Simulation summary

FeGe2Mg (space group Pbam), (100) slab by DFT (r2SCAN) -> vacuum work function 3.90 eV
GaLaN (space group P4/nmm), (110) slab by DFT-LDA -> vacuum work function 2.70 eV
LaNiRu (space group Imma), (101) slab by DFT (r2SCAN) -> vacuum work function 2.59 eV
Ge8Ni8Y3 (space group I4/mmm), (100) slab, no spin by DFT (r2SCAN) -> vacuum work function 4.23 eV